First-principles data

BaCaMo4O8 (space group Amm2), +2.4% uniaxial strain along [001]; MS-B86bl; DOS near EF (about ±0.4 eV): 0.306 states/eV per atom
monoclinic Ca2FeCo3Si2P2 (space group C2); DFT-r2SCAN; DOS near EF (about ±0.4 eV): 0.461 states/eV per atom; frequency of the highest optical mode at Γ in the computed cell: 413.2 cm-1; energy of mixing ΔE_mix (reference states: CaCo2SiP and CaFe2SiP, both in space group I4mm): -16.06 meV atom⁻¹
orthorhombic La2Au2Zn4InGa (space group C222); SG4; DOS near EF (about ±0.4 eV): 0.618 states/eV per atom
CuAgIn4Sn4 (space group Amm2); DFT-PBEsol; DOS near EF (about ±0.4 eV): 0.452 states/eV per atom; frequency of the highest optical mode at Γ in the computed cell: 131.7 cm-1